Computed values

Q: What does ωB97M-V/SMD//B3LYP-D4 give for the wet-etch step in which aqueous OH⁻ breaks the Ge-Si bond of the SiGe cluster model GeH(SiH₃)₂-SiH₃ (adduct-free direct pathway, 1 M etchant, 3 added explicit waters) (remark: this method missed its lab check)?
A: The Gibbs energy of the reactant complex relative to the separated reactants (25 °C) is 30.9 kJ/mol, the Gibbs energy of the intermediate relative to the separated reactants (with the bond broken and a new group on the center, 25 °C) is 112.6 kJ/mol, the Gibbs energy of the second transition state relative to the separated reactants (H transfer, 25 °C) is 127.3 kJ/mol and the Gibbs energy of the product complex relative to the separated reactants (25 °C) is 35.6 kJ/mol.

Task: estimate the LC-ωPBE-D3(BJ)/SMD//B3LYP-D4 result for Si nitride Si-N bond cleavage by H₂F₃⁻ (Si(NH₂)₂(OH)-NHSiH₃ cluster, aqueous phase) (3 additional explicit water molecules, 1 M etchant, associative mechanism) (remark: this method missed its lab check).
Answer: Gibbs energy of the reactant complex relative to the separated reactants (25 °C) -2.6 kJ/mol, Gibbs energy of the first transition state relative to the separated reactants (Si-F forms, 25 °C) 14.7 kJ/mol, Gibbs energy of the first intermediate relative to the separated reactants (adduct, 25 °C) -42.6 kJ/mol, Gibbs energy of the second transition state relative to the separated reactants (2 H transfers, 25 °C) -25.9 kJ/mol, Gibbs energy of the second intermediate relative to the separated reactants (adduct, 25 °C) -49.0 kJ/mol and Gibbs energy of the third transition state relative to the separated reactants (Si-F forms, 25 °C) -7.9 kJ/mol

Q: What does PBE0-D3(BJ)/SMD//B3LYP-D4 give for hydrolysis of the Ga–P bond in the GaP cluster model Ga(OH)₂(H₂O)-PH₂ by H2O in aqueous solution (hydrolysis in pure water, 6 additional explicit water molecules) (remark: this method missed its lab check; includes the metal's uptake of water; the metal may hold too few waters)?
A: The Gibbs energy of the reactant complex relative to the separated reactants (25 °C) is -21.3 kJ/mol, the Gibbs energy of the first transition state relative to the separated reactants (2 H transfers, 25 °C) is 33.7 kJ/mol, the Gibbs energy of the intermediate relative to the separated reactants (with the bond whole and no new group other than water on the metal, 25 °C) is 15.0 kJ/mol and the Gibbs energy of the product complex relative to the separated reactants (25 °C) is -18.2 kJ/mol.

Task: estimate the LC-ωPBE-D3(BJ)/SMD//B3LYP-D4 result for the breaking of the Si-C bond in a cluster model of SiC or SiCO, Si(OH)F₂-CH₂SiH₃, through acid hydrolysis with H₃O⁺ in water (3 additional explicit water molecules, 1 M etchant, associative mechanism) (remark: this method missed its lab check; probably too high, as the hydronium must stay beside the bond).
Answer: Gibbs energy of the reactant complex relative to the separated reactants (25 °C) 35.4 kJ/mol, Gibbs energy of the first transition state relative to the separated reactants (Si-O forms, 25 °C) 63.4 kJ/mol, Gibbs energy of the second transition state relative to the separated reactants (Si-C breaks and 3 H transfers, 25 °C) 187.2 kJ/mol and Gibbs energy of the product complex relative to the separated reactants (25 °C) -27.6 kJ/mol

Task: estimate the LC-ωPBE-D3(BJ)/SMD//B3LYP-D4 result for HF-mediated Ge–Si bond scission in the SiGe model cluster GeH₃-SiH₃ in water (adduct-free direct pathway, 1 M etchant, 3 added explicit waters) (remark: this method missed its lab check).
Answer: Gibbs energy of the reactant complex relative to the separated reactants (25 °C) 25.4 kJ/mol, Gibbs energy of the transition state relative to the separated reactants (Ge-F forms, Ge-Si breaks and H transfer, 25 °C) 177.5 kJ/mol and Gibbs energy of the product complex relative to the separated reactants (25 °C) 20.2 kJ/mol

Q: What does PBE0-D3(BJ)/SMD//B3LYP-D4 give for the cleavage of the Si-N bond in Si(OH)₃-NH₂ (a Si3N4 model cluster) by aqueous F⁻ (2 additional explicit water molecules, 1 M etchant, associative mechanism) (remark: this method missed its lab check)?
A: The Gibbs energy of the reactant complex relative to the separated reactants (25 °C) is -0.6 kJ/mol, the Gibbs energy of the first transition state relative to the separated reactants (Si-F forms, 25 °C) is 37.8 kJ/mol, the Gibbs energy of the first intermediate relative to the separated reactants (adduct, 25 °C) is 20.6 kJ/mol, the Gibbs energy of the second transition state relative to the separated reactants (H transfer, 25 °C) is 30.0 kJ/mol, the Gibbs energy of the second intermediate relative to the separated reactants (adduct, 25 °C) is 19.9 kJ/mol and the Gibbs energy of the third intermediate relative to the separated reactants (adduct, 25 °C) is 8.0 kJ/mol.

Task: estimate the r²SCAN-D4/SMD//B3LYP-D4 result for the attack of aqueous HF on GeH(SiH₃)(OH)–H (molecular model of SiGe) with Ge–H bond rupture (3 additional explicit water molecules, 1 M etchant, associative mechanism) (remark: this method missed its lab check).
Answer: Gibbs energy of the reactant complex relative to the separated reactants (25 °C) 14.9 kJ/mol, Gibbs energy of the first transition state relative to the separated reactants (Ge-F forms and 4 H transfers, 25 °C) 51.5 kJ/mol, Gibbs energy of the intermediate relative to the separated reactants (adduct, 25 °C) 11.3 kJ/mol, Gibbs energy of the second transition state relative to the separated reactants (Ge-H breaks and 4 H transfers, 25 °C) 105.4 kJ/mol and Gibbs energy of the product complex relative to the separated reactants (25 °C) -12.5 kJ/mol

Task: estimate the r²SCAN-D4/SMD//B3LYP-D4 result for the aqueous cleavage of the Hf-O bond of Hf(OH)3-OAl(OH)2(H2O) (a cluster model of doped or mixed HfO2) by HF2⁻ (3 additional explicit water molecules, 1 M etchant, pathway in which the metal first binds the incoming group) (remark: this method missed its lab check; includes the metal's uptake of water; the metal may hold too few waters; forms with a further bridge, which can be much lower, were left out).
Answer: Gibbs energy of the reactant complex relative to the separated reactants (25 °C) -73.9 kJ/mol, Gibbs energy of the first transition state relative to the separated reactants (Hf-F forms, 25 °C) -37.7 kJ/mol, Gibbs energy of the first intermediate relative to the separated reactants (with the bond whole and a new group other than water on the metal, 25 °C) -114.2 kJ/mol, Gibbs energy of the second transition state relative to the separated reactants (Hf-F forms, 25 °C) -60.8 kJ/mol, Gibbs energy of the second intermediate relative to the separated reactants (with the bond whole and a new group other than water on the metal, 25 °C) -139.7 kJ/mol and Gibbs energy of the third transition state relative to the separated reactants (Hf-O breaks, 25 °C) -89.3 kJ/mol